{"formula": "C on Si's site near the interface of nitrided SiO2 on 4H-SiC(11-20)", "case": "3.7 Å into the 4H-SiC from interface 1, at a site bonded to 4 C", "xc": "HSE", "remark": "one site in one model; one charge is only metastable; this method missed its lab check", "0/-1 CTL referenced to the 4H-SiC VBM [eV]": 3.18, "depth of the 0/-1 charge transition level below the conduction band edge of 4H-SiC [eV]": -0.04, "Fermi level above the amorphous SiO2 VBM at which charge states 0 and -1 have equal formation energy [eV]": 5.71, "thermodynamic transition level (0/-1), energy below the conduction band minimum of amorphous SiO2 [eV]": 1.76, "-1/-2 CTL referenced to the 4H-SiC VBM [eV]": 3.40, "depth of the -1/-2 charge transition level below the conduction band edge of 4H-SiC [eV]": -0.26}